formula, space group, system, theory, result
Ta5Mn2, "C2/m, no. 12", -, PBEsol, θ_D from the mean sound velocity 304.1 K
Ga3NAs2, "I-4m2, no. 119", -0.8% (001) biaxial strain, HSE06, calculated band gap E_g 0.20 eV
Ga5AlN3As3, "P3m1, no. 156", -, SevenNet-0 (machine-learned potential), B_0 57 GPa
MnRu5Al4, "P4/mmm, no. 123", -, MACE-MPA-0 (machine-learned potential), isotropic shear modulus μ (Hill approximation) 128.4 GPa; VRH-averaged elastic modulus E 320.2 GPa; C11 374.6 GPa; C12 121.6 GPa; C13 129.5 GPa; C33 389.5 GPa